I4/m Nb5Te4(100) on Cmcm Zr3AlN(001); r2SCAN+rVV10; work of separation (WoS) 1.23 J/m2; shortest distance across the interface 2.62 Å; work function difference (Nb5Te4 minus Zr3AlN) 0.0860 eV